orthorhombic CuGeO3 | r2SCAN+rVV10 | magnetic moment per atom 0.00 Bohr magnetons per atom
m-HfO2, tin–oxygen defect pair (Sn(Hf)–O(i)) | HSE06 (remark: shallow levels aren't counted) | highest stable charge state 2 e